Au1 Ge4 Rb3 [Pmmn, orthorhombic] | PBE | volumetric mass density: 4.47 g/cm^3 | energy relative to the most stable decomposition products: -62 meV per atom | energy of cohesion: 2.81 eV/atom
F6 Pb1 Zn1 [R3̄, rhombohedral] | HSE06 | calculated minimum direct energy gap: 4.09 eV
Mn1 Pb4 S5 [Pmmn, orthorhombic] | r2SCAN | largest site-resolved magnetic moment: 4.03 Bohr magnetons | saturation magnetic polarisation Js: 0.00 T | ferromagnetic stabilization energy relative to the lowest competing magnetic order: -431 meV per magnetic atom
Cd2 Eu1 Sb2 [P3̄m1, trigonal] | r2SCAN | V/N: 29.9 Å^3/atom
Bi2NiMnO6 [P21/c] | r²SCAN+U | volumetric mass density: 8.99 g/cm^3 | energy relative to the most stable decomposition products: 19 meV per atom
Fr1 I3 Pb1 [Cmcm, orthorhombic] | r²SCAN+rVV10 | volumetric mass density: 5.88 g/cm^3 | energy relative to the most stable decomposition products: 15 meV per atom
Bi1 Cs1 Ra1 [P4/nmm, tetragonal] | r²SCAN+rVV10 | V/N: 56.4 Å^3/atom
Al1 F5 Mn1 O1 [Pc, monoclinic] | r²SCAN+U | net magnetization: 0.00 μ_B/atom
Be2 Pd1 [I4/mmm, tetragonal], non-spin-polarized | r2SCAN | volumetric mass density: 6.70 g/cm^3 | energy of cohesion: 4.25 eV/atom | density of states at the Fermi level: 0.31 per eV per atom
B2 F8 Li1 Na1 [C2/m, monoclinic] | PBE | volumetric mass density: 2.28 g/cm^3 | energy relative to the most stable decomposition products: 8 meV per atom | energy of cohesion: 4.99 eV/atom
K2HgCoF6 [C2/m] | r2SCAN | largest site-resolved magnetic moment: 2.58 Bohr magnetons | saturation magnetic polarisation Js: 0.00 T
Mn1 O1 P1 Y1 [P4/nmm, tetragonal] | r2SCAN | heat of formation: -2.21 eV/atom